NiAg2In in I4/mmm (on the lattice of AuAg2In) was studied in HSE06, where its calculated VBM–CBM gap equals 0.00 eV. Within SevenNet-l3i5 (machine-learned potential), tetragonal Li2PdH4 in I4/mmm, tetragonal is found to have an elastic modulus C11 of 67.01 GPa, an elastic modulus C12 of 21.29 GPa, an elastic modulus C13 of 16.22 GPa, an elastic modulus C33 of 49.97 GPa and an elastic modulus C44 of -0.18 GPa. trigonal ZrSn2S4Se2 in P3m1, trigonal (uniaxial strain ε = -3% along [11-20]) was studied in HSE06+D3(BJ), where its lowest optical phonon frequency at Γ (imaginary shown as negative) equals 26.16 1/cm. Within PET-OMAD-S (machine-learned potential), trigonal ScAgSe2 in P-3m1, trigonal (at 2 GPa) is found to have an atomic volume of 20.2 Å^3/atom.